When a neutral vacant F site (Va_F) (next to 9 F and 3 Lu) in LuF3 (No. 165) (F-rich limit, 24-atom supercell) is calculated with PBE (remark: doubtful), the formation enthalpy is 6.2 eV.

When a neutral As-on-Sb antisite in Al4Sb3As (P-43m) (32-atom cell, from the pure elements) is calculated with LDA (remark: doubtful: it includes the strain energy of another functional's geometry), the formation enthalpy is -0.4 eV.

When a neutral Si self-interstitial (Si_i) in Ge2Si5 (No. 44) (Si-rich limit, 28-atom supercell) is calculated with MACE-MPA-0 (machine-learned potential), the formation enthalpy is 3.1 eV.

When a neutral vacant Al site (Va_Al) (site 1 of 5) in InAl5N6 (No. 8) (supercell size: 36 atoms, reference: pure elements) is calculated with LDA (remark: doubtful: it includes the strain energy of another functional's geometry), the formation enthalpy is 9.8 eV.

When neutral Li in an interstitial position (Li_i) in trigonal Te (No. 152) (supercell size: 27 atoms, reference: pure elements) is calculated with PBE+D3(BJ) (remark: doubtful), the formation enthalpy is -0.8 eV.

We ran PET-MAD-S 1.6 (machine-learned potential) on neutral Se on the Te site (Se_Te) in ordered CdSe0.5Te0.5 (No. 156) (supercell size: 36 atoms, reference: pure elements) and found that its formation enthalpy is -0.4 eV.

We ran MACE-MPA-0+D3(BJ) (machine-learned potential) on a neutral O self-interstitial (O_i) in Al2InGaO6 (No. 164) (supercell size: 30 atoms, reference: pure elements) and found that its formation enthalpy is 1.9 eV.

We ran PBE+D3(BJ) on a neutral vacant Se site (Va_Se) (site 3 of 3) in ordered NbS0.5Se1.5 (No. 156) (supercell size: 24 atoms, reference: pure elements) and found that its formation enthalpy is 2.4 eV.

When a neutral vacant Mo site (Va_Mo) (site 1 of 3) in TiMo3S4Se4 (No. 25) (supercell size: 24 atoms, reference: pure elements) is calculated with r2SCAN (remark: doubtful: it includes the strain energy of another functional's geometry), the formation enthalpy is 2.8 eV.

We ran PBE on a neutral C interstitial in Hf2CO (R-3m) (28-atom cell, from the pure elements) (remark: doubtful: it includes the strain energy of another functional's geometry) and found that its formation enthalpy is 0.4 eV.

When neutral Pb on the Si site (Pb_Si) (site 4 of 4) in PbSi4C5 (No. 160) (supercell size: 30 atoms, reference: pure elements) is calculated with PET-OMat-S+D3(BJ) (machine-learned potential), the formation enthalpy is 3.9 eV.

When a neutral vacant O site (Va_O) (next to 2 Ti) in tetragonal PbTiO3 (No. 99) (biaxially strained by +2% in the (001) plane, supercell of 40 atoms, pure-element chemical potentials) is calculated with PBE (remark: doubtful: it includes the strain energy of another functional's geometry), the formation enthalpy is 4.6 eV.

When a neutral vacant P site (Va_P) (next to 6 Hf and 3 Ru) in HfRuP (No. 157) (supercell size: 27 atoms, reference: pure elements) is calculated with r2SCAN, the formation enthalpy is 4.1 eV.

We ran r2SCAN on neutral W on the Te site (W_Te) (site 3 of 4) in ordered W0.25Mo0.75Te2 (No. 187) (supercell size: 36 atoms, reference: pure elements) (remark: doubtful: it includes the strain energy of another functional's geometry) and found that its formation enthalpy is 4.9 eV.

When a neutral vacant Ge site (Va_Ge) (5-fold site) in LaRhGe3 (No. 42) (25-atom supercell, +1.2% in-plane biaxial strain, (110)-oriented in the ordered crystal's frame, pure-element reservoirs) is calculated with optB88-vdW (remark: doubtful: it includes the strain energy of another functional's geometry), the formation enthalpy is 1.1 eV.

We ran SevenNet-l3i5 (machine-learned potential) on a neutral vacant O site (Va_O) (site 2 of 3) in SiO2 (No. 2) (O-rich limit, 36-atom supercell) and found that its formation enthalpy is 5.5 eV.

When a neutral vacant Te site (Va_Te) in HfZrSe2Te2 (No. 10) (supercell size: 24 atoms, reference: pure elements) is calculated with PBEsol, the formation enthalpy is 2.3 eV.

We ran SevenNet-l3i5 (machine-learned potential) on a neutral vacant Nb site (Va_Nb) (next to 2 C and 4 N) in Ti2NbCN2 (No. 38) (supercell size: 24 atoms, reference: pure elements) and found that its formation enthalpy is 3.5 eV.

When neutral Se on the Sn site (Se_Sn) in SnPt2Se6 (No. 164) (supercell size: 36 atoms, reference: pure elements) is calculated with PBE+D3(BJ), the formation enthalpy is 1.5 eV.

We ran PET-OMat-S (machine-learned potential) on neutral In on the Sb site (In_Sb) (next to 3 Al and 1 In) in ordered In0.5Al0.5Sb (No. 156) (supercell size: 36 atoms, reference: pure elements) and found that its formation enthalpy is 1.6 eV.

When a neutral vacant Ti site (Va_Ti) in NaSr2LaTi4O12 (No. 111) (supercell size: 40 atoms, reference: pure elements) is calculated with PBE, the formation enthalpy is 14.5 eV.

We ran PBEsol on a neutral vacant Ga site (Va_Ga) (site 1 of 2) in ordered Sc0.5Ga0.5N (No. 74) (supercell size: 32 atoms, reference: pure elements) and found that its formation enthalpy is 5.7 eV.

When a neutral vacant S site (Va_S) (next to 3 Ti) in TiMoS4 (No. 187) (supercell size: 24 atoms, reference: pure elements) is calculated with MACE-MPA-0 (machine-learned potential) (remark: doubtful: it includes the strain energy of another functional's geometry), the formation enthalpy is 1.4 eV.

When a neutral O vacancy (next to 1 Co, 1 Ge and 2 Mg) in MgCoGeO4 (Imma) (28-atom cell, from the pure elements) is calculated with r2SCAN (remark: doubtful: it includes the strain energy of another functional's geometry), the formation enthalpy is 5.2 eV.